DFT results

We ran HSE06-D3(BJ)//r2SCAN+rVV10 on the reaction Si-H* + Hf(NMe2)4 → Si-Hf(NMe2)3* + HNMe2 (ligand exchange on a hydrogen-ended surface) on 4H-SiC(0001), with one H on each top Si atom (surface cell area 0.98 nm²) (remark: not checked against measurements; on the hexagonally stacked one of this polytype's two terraces) and found that its energy of adsorption before reaction, with negative values for bound states is -0.80 eV and its overall reaction energy, from separated reactants to separated products is -0.05 eV.

When the reaction Ru(chd)(CO)3 → Ru(chd)(CO)2* + CO (neutral ligand's displacement; chd = 1,3-cyclohexadiene) on monoclinic HfO$_{2}$($\bar{1}$11) with hydroxyl coverages of 2.3 OH/nm² (terminal) and 2.3 OH/nm² (bridging) (surface cell area 1.31 nm²) is calculated with r2SCAN+rVV10 (remark: not checked against measurements), the energy of adsorption before reaction, with negative values for bound states is -1.04 eV, the overall reaction energy, from separated reactants to separated products is 0.25 eV, the reaction energy at the most stable site found, from separated reactants to separated products is 0.16 eV, the energy of reaction from isolated reactants to adsorbed products, before any product desorbs is -0.05 eV and the energy needed to release the adsorbed product into the gas phase is 0.29 eV.

When the ligand transfer F* + SiHCl(CH3)2 → Cl* + SiHF(CH3)2, which hands Cl to the added Hf atom (originally bonded to 6 F) on HfF$_{4}$(100) with a single HfF$_{4}$ unit added (surface unit cell of 1.52 nm²) is calculated with r2SCAN+rVV10 (remark: not checked against measurements), the energy of adsorption before the reaction step (negative if bound) is -0.77 eV, the net reaction energy including product desorption, relative to the separated reactants is -0.14 eV, the energy of reaction from the isolated reactants to the adsorbed products, without desorption is -0.93 eV and the energy of the desorbed gaseous product relative to its adsorbed state is 0.80 eV.

When the etch step (*O)3Si(CH3) + HF(g) → (*O)3SiF + CH4(g) (HF replacing CH3) on α-cristobalite SiO2(101) with 4.9 Si-CH3 per nm² (surface unit cell of 1.63 nm²) is calculated with r2SCAN+rVV10 (remark: not checked against measurements), the energy of adsorption before the reaction step (negative if bound) is -0.46 eV, the net reaction energy including product desorption, relative to the separated reactants is -1.69 eV, the energy of reaction from the isolated reactants to the adsorbed products, without desorption is -1.76 eV and the energy of the desorbed gaseous product relative to its adsorbed state is 0.07 eV.